Task: estimate the r²SCAN+rVV10 result for the reaction MoCl5 → MoCl4* + Cl* at a full inhibitor layer of N,N-dimethylaniline (bound by PhNMe2 → C8H10N* + ½ H2; 2.0 per nm²), less one molecule per cell, on bare W(110) (1.48 nm² cell) (remark: not checked against measurements).
Answer: apparent activation energy relative to the separated reactants -6.69 eV, E<sub>TS</sub> − E<sub>IS</sub>, with the adsorbed state as initial state (IS) 0.15 eV, ΔE‡ shift of the TS level by the inhibitor (inhibited − uninhibited, best site on each) 0.07 eV and reaction energy to the adsorbed products, relative to the separated reactants -6.73 eV

Q: What does DFT-r2SCAN give for the point defect Ga<sub>P</sub> in zinc-blende indium monophosphide (net spin 3 μB at charge +1 and 2 μB at charge 0) (remark: the same atoms are lower as another defect; the spin is unsure; from an extrapolated curve; such barriers missed their lab check, and real ones can be far lower)?
A: The E<sub>b</sub>,n (classical, CC diagram, q = +1 before capture) is 0.25 eV.

Q: What does HISS give for the point defect Ge<sub>N</sub> in beta-trisilicon tetranitride (on the N site with 3 Si neighbours at a mean 1.73 Å, net spin 1 μB at charge 0 and 0 μB at charge -1, in a metastable form at charge -1) (remark: one charge is never the lowest (negative U); such values missed their lab check)?
A: The structural relaxation energy of the q = 0 state from the atomic positions of the q = -1 state is 0.75 eV, the Huang–Rhys factor in charge state 0, starting from the geometry of charge state -1 is 9.0, the ħω_eff, charge state q = 0, along the 0/-1 configuration coordinate is 74 meV, the structural relaxation energy of the q = -1 state from the atomic positions of the q = 0 state is 0.76 eV, the Huang–Rhys factor in charge state -1, starting from the geometry of charge state 0 is 9.0 and the ħω_eff, charge state q = -1, along the 0/-1 configuration coordinate is 75 meV.

Task: estimate the transition-state theory on rev-vdW-DF2//r²SCAN+rVV10 result for the reaction SiHCl3(g) → SiHCl2* + Cl* (dissociative adsorption) at two bonded surface atoms (bare Ge and bare Ge) on H-terminated Ge(110) except at the reaction site (1.36 nm² cell) (remark: r2SCAN+rVV10 missed its lab check on barriers).
Answer: log10 of the reaction rate per free site in s⁻¹ from the gas at 1 Torr and 300 °C -1.9, log10 of the reaction rate per free site in s⁻¹ from the gas at 1 Torr and 400 °C -1.4, log10 of the reaction rate per free site in s⁻¹ from the gas at 1 Torr and 500 °C -1.1, log10 of the surface reaction rate constant in s⁻¹, starting from the adsorbed state, at 300 °C 6.9, log10 of the surface reaction rate constant in s⁻¹, starting from the adsorbed state, at 400 °C 7.6 and log10 of the surface reaction rate constant in s⁻¹, starting from the adsorbed state, at 500 °C 8.1

Task: estimate the B2GP-PLYP-D3(BJ)//ωB97X-D3(BJ) result for gaseous Si(OMe)3(OtBu) (name: (tert-butoxy)trimethoxysilane) (remark: not checked against measurements).
Answer: ionisation energy (vertical) 10.24 eV and adiabatic ionisation energy 9.16 eV

Q: What does DFT-r2SCAN give for heavily gallium-doped ZnO (P63mc, 2.78% of the zinc replaced, 1.2×10²¹ dopant atoms/cm³) (periodic array of neutral dopants, at the undoped r2SCAN lattice, no spin-orbit coupling) (remark: not checked against measurements)?
A: The ΔE<sub>V</sub> on doping (host-core aligned) is -0.029 eV, the unfolded spectral weight of the valence band maximum is 92 %, the percentage contribution of gallium to the valence band maximum (VBM) is 0.1 %, the energy shift of the bottom of the conduction band on doping, with the cores of the host atoms lined up is -0.094 eV, the CBM spectral weight is 99 % and the Ga-projected weight of the conduction-band edge is 2.4 %.

Q: What does transition-state theory on ωB97M-V//r²SCAN+rVV10 give for the reaction O-H* + SiH(NMe2)3 → O-Si(NMe2)3* + H2 (first ligand exchange) on SiO<sub>2</sub>(101) surface (α-cristobalite) bearing 4.9 OH/nm² as single silanols (1.63 nm² cell) (remark: r2SCAN+rVV10 missed its lab check on barriers)?
A: The log10 of the surface reaction rate constant in s⁻¹, starting from the adsorbed state, at 100 °C is -12.1, the log10 of the surface reaction rate constant in s⁻¹, starting from the adsorbed state, at 200 °C is -6.8, the log10 of the surface reaction rate constant in s⁻¹, starting from the adsorbed state, at 300 °C is -3.3 and the log10 of the surface reaction rate constant in s⁻¹, starting from the adsorbed state, at 400 °C is -0.8.

Task: estimate the detailed balance with unit sticking on rev-vdW-DF2 result for SiBr3Cl adsorbed on Si-terminated C49-TiSi2(021) (axes a < c < b) (remark: this method missed its lab check on binding energies).
Answer: log10 k<sub>des</sub>(200 °C) in s⁻¹ 13.0, log10 k<sub>des</sub>(300 °C) in s⁻¹ 13.6 and log10 k<sub>des</sub>(400 °C) in s⁻¹ 14.0